| Compound | Space group | Theory | Result |
|---|---|---|---|
| BaYAu2 intermetallic | P4/mmm, tetragonal | r2SCAN meta-GGA | average Bader volume of Ba 27.4 Å^3; average Bader volume of Y 15.6 Å^3; average Bader volume of Au 32.5 Å^3 |
| rubidium sodium ruthenium oxide (RbNaRuO3) | C2/c, monoclinic | r2SCAN meta-GGA | average Bader volume of Rb 23.4 Å^3; average Bader volume of Na 8.5 Å^3; average Bader volume of Ru 13.1 Å^3; average Bader volume of O 15.1 Å^3 |
| Sr7CaMn5Ti3O24 | Cm, monoclinic | r2SCAN+U | average Bader volume of Sr 14.8 Å^3; average Bader volume of Ca 11.8 Å^3; average Bader volume of Mn 6.6 Å^3; average Bader volume of Ti 6.5 Å^3; average Bader volume of O 11.8 Å^3 |
| CaPaBr6 | C2/m | r2SCAN+rVV10 | average Bader volume of Ca 13.8 Å^3; average Bader volume of Pa 20.7 Å^3; average Bader volume of Br 40.0 Å^3 |
| MgNi15Al4 intermetallic | P4/mmm, tetragonal | r2SCAN meta-GGA | average Bader volume of Mg 4.7 Å^3; average Bader volume of Ni 13.2 Å^3; average Bader volume of Al 5.0 Å^3 |
| Nb3Br8 | R-3m | r2SCAN+rVV10 | average Bader volume of Nb 14.3 Å^3; average Bader volume of Br 30.1 Å^3 |
| cadmium manganese sulfide (CdMnS2) | P3m1, trigonal | r2SCAN meta-GGA | average Bader volume of Cd 20.0 Å^3; average Bader volume of Mn 14.5 Å^3; average Bader volume of S 29.7 Å^3 |
| YPdAuIn intermetallic | F-43m, cubic | r2SCAN meta-GGA | average Bader volume of Y 14.3 Å^3; average Bader volume of Pd 22.0 Å^3; average Bader volume of Au 24.8 Å^3; average Bader volume of In 19.4 Å^3 |
| SrRhZn3 intermetallic | C2/m, monoclinic | r2SCAN meta-GGA | average Bader volume of Sr 20.7 Å^3; average Bader volume of Rh 23.3 Å^3; average Bader volume of Zn 19.5 Å^3 |
| zircon-type YbPO4 | - | r2SCAN meta-GGA | average Bader volume of Yb 11.5 Å^3; average Bader volume of P 2.7 Å^3; average Bader volume of O 13.8 Å^3 |
| indium chromium zirconium selenide (In2CrZr2Se6) | C2/m, monoclinic | r2SCAN+rVV10 | average Bader volume of In 27.2 Å^3; average Bader volume of Cr 12.0 Å^3; average Bader volume of Zr 13.6 Å^3; average Bader volume of Se 31.2 Å^3 |
| Mg14InAl intermetallic | P4/mmm, tetragonal | r2SCAN meta-GGA | average Bader volume of Mg 17.1 Å^3; average Bader volume of In 55.4 Å^3; average Bader volume of Al 58.4 Å^3 |
| hafnium titanium cobalt arsenide (HfTi2Co4As4) | Pm, monoclinic | r2SCAN meta-GGA | average Bader volume of Hf 13.0 Å^3; average Bader volume of Ti 10.2 Å^3; average Bader volume of Co 12.7 Å^3; average Bader volume of As 19.5 Å^3 |
| C10H20N4O3 | P-1, triclinic | r2SCAN+rVV10 | average Bader volume of C 7.4 Å^3; average Bader volume of H 5.8 Å^3; average Bader volume of O 14.9 Å^3; average Bader volume of N 13.2 Å^3 |
| Ti2Fe3Pt4 | C2/m | r2SCAN meta-GGA | average Bader volume of Ti 9.1 Å^3; average Bader volume of Fe 11.5 Å^3; average Bader volume of Pt 19.0 Å^3 |
| YSc2MgPt4 | R-3m | r2SCAN meta-GGA | average Bader volume of Y 14.1 Å^3; average Bader volume of Sc 10.3 Å^3; average Bader volume of Mg 5.3 Å^3; average Bader volume of Pt 26.6 Å^3 |
| vanadium cobalt germanide (VCo4Ge2) | R-3m, rhombohedral | r2SCAN meta-GGA | average Bader volume of V 8.9 Å^3; average Bader volume of Co 12.4 Å^3; average Bader volume of Ge 14.4 Å^3 |
| Ba3Pd2Pt7 intermetallic | R-3m, rhombohedral | r2SCAN meta-GGA | average Bader volume of Ba 21.9 Å^3; average Bader volume of Pd 17.1 Å^3; average Bader volume of Pt 20.4 Å^3 |
| Ta2VMn intermetallic | P4/mmm, tetragonal | r2SCAN meta-GGA | average Bader volume of Ta 16.8 Å^3; average Bader volume of V 12.4 Å^3; average Bader volume of Mn 14.1 Å^3 |
| niobium molybdenum silicide (Nb5Mo5Si6) | Cm, monoclinic | r2SCAN meta-GGA | average Bader volume of Nb 14.0 Å^3; average Bader volume of Mo 15.6 Å^3; average Bader volume of Si 15.5 Å^3 |
| lithium magnesium fluoride (Li3Mg2F7) | Cmc2_1, orthorhombic | r2SCAN meta-GGA | average Bader volume of Li 3.1 Å^3; average Bader volume of Mg 4.4 Å^3; average Bader volume of F 14.1 Å^3 |
| LaIr2Al3 | P6/mmm | r2SCAN meta-GGA | average Bader volume of La 21.6 Å^3; average Bader volume of Ir 30.4 Å^3; average Bader volume of Al 8.7 Å^3 |
| Ce2HfSe5 | Pnma | r2SCAN meta-GGA | average Bader volume of Ce 20.4 Å^3; average Bader volume of Hf 13.5 Å^3; average Bader volume of Se 28.6 Å^3 |
| C10H14O3S2 | P21 | r2SCAN+rVV10 | average Bader volume of C 9.0 Å^3; average Bader volume of H 5.8 Å^3; average Bader volume of O 17.1 Å^3; average Bader volume of S 21.2 Å^3 |
| BaRu2C2 | Fddd | r2SCAN meta-GGA | average Bader volume of Ba 21.7 Å^3; average Bader volume of Ru 15.0 Å^3; average Bader volume of C 11.1 Å^3 |
| Y2MnCo intermetallic | R3m, rhombohedral | r2SCAN+rVV10 | average Bader volume of Y 24.8 Å^3; average Bader volume of Mn 20.8 Å^3; average Bader volume of Co 22.6 Å^3 |
| thallium silver scandium chloride (TlAgScCl5) | C2/c, monoclinic | r2SCAN+rVV10 | average Bader volume of Tl 30.0 Å^3; average Bader volume of Ag 22.3 Å^3; average Bader volume of Sc 9.7 Å^3; average Bader volume of Cl 29.3 Å^3 |
| C12H16N2O4S2 | P2_1, monoclinic | r2SCAN+rVV10 | average Bader volume of C 9.4 Å^3; average Bader volume of H 5.3 Å^3; average Bader volume of O 17.4 Å^3; average Bader volume of N 13.3 Å^3; average Bader volume of S 23.5 Å^3 |
| NbPd4Al5 intermetallic | P4/mmm, tetragonal | r2SCAN meta-GGA | average Bader volume of Nb 18.9 Å^3; average Bader volume of Pd 21.8 Å^3; average Bader volume of Al 8.1 Å^3 |
| palladium indium antimonide (Pd3InSb2) | P2_1/m, monoclinic | r2SCAN meta-GGA | average Bader volume of Pd 18.8 Å^3; average Bader volume of In 18.1 Å^3; average Bader volume of Sb 21.6 Å^3 |
| NaLi4AuO4 | C2/m | r2SCAN meta-GGA | average Bader volume of Na 8.4 Å^3; average Bader volume of Li 3.0 Å^3; average Bader volume of Au 22.8 Å^3; average Bader volume of O 16.3 Å^3 |
| Rb2LiAlBi2 intermetallic | Ibam, orthorhombic | r2SCAN+rVV10 | average Bader volume of Rb 31.9 Å^3; average Bader volume of Li 4.4 Å^3; average Bader volume of Al 13.8 Å^3; average Bader volume of Bi 59.6 Å^3 |